We ran HSE06 on a Bi-for-S substitution in stibnite diantimony trisulfide (substitutional on Wyckoff letter c (multiplicity 4), antimony coordination number 3, mean neighbour distance 2.75 Å) and found that its nearest-neighbor Bi-S distance (charge state +7) is 2.49 Å, its Bi off-site displacement, q = +7 is 0.60 Å, its nearest-neighbor Bi-S distance (charge state +5) is 2.53 Å, its Bi off-site displacement, q = +5 is 1.67 Å, its nearest-neighbor Bi-S distance (charge state +3) is 2.56 Å and its Bi off-site displacement, q = +3 is 1.75 Å.